When oxygen atom at a regular site near the amorphous Al2O3/amorphous InGaZn4O7 interface (3.8 Å into the amorphous InGaZn4O7 from interface 2, total charge +1, reaction: among the atoms of O-H, a step that breaks Zn-O, Zn-O and O-H and forms Zn-O and O-H) is calculated with hybrid DFT (HSE06) (remark: one path at one site in one model; a more direct path may be much lower; not checked against measurements), the forward energy barrier is 1.17 eV and the activation energy of the reverse reaction is 0.75 eV.
When a threefold-coordinated Ge with two Si and one Ge neighbours and an unpaired dangling bond, near SiO2 on relaxed Si0.5Ge0.5(001) (0.9 Å into the Si0.5Ge0.5 from interface 1, total charge 0, reaction: Ge• + H2 → Ge-H + H) is calculated with DFT (r2SCAN) (remark: one path at one site in one model; the released atom ends up bonded, not free; the same calculation in HSE06 missed its lab check), the forward energy barrier is 1.37 eV, the activation energy of the reverse reaction is 1.20 eV and the reaction energy (negative = exothermic) is 0.17 eV.
When normal Zn-O bond near the interface of a-SiO2 on a-InGaZnO4 (0.6 Å into the amorphous SiO2 from interface 1, total charge 0, reaction: Zn-O + HCl → Zn-Cl + H-O) is calculated with DFT (r2SCAN) (remark: one path at one site in one model; not checked against measurements), the forward energy barrier is 2.57 eV, the activation energy of the reverse reaction is 0.36 eV and the reaction energy (negative = exothermic) is 2.21 eV.
When a Si dangling bond (backed by two Si and one Ge, a centre of the Pb family) near the interface of SiO2 on Si0.75Ge0.25(001) pseudomorphic to Si (0.9 Å into the Si0.75Ge0.25 from interface 1, total charge 0, reaction: Si-H + H2O → Si-OH + H2) is calculated with HISS (remark: one path at one site in one model; an end point may not be fully relaxed; the reactants have a lower arrangement; not checked against measurements), the forward energy barrier is 1.60 eV and the reaction energy (negative = exothermic) is -0.37 eV.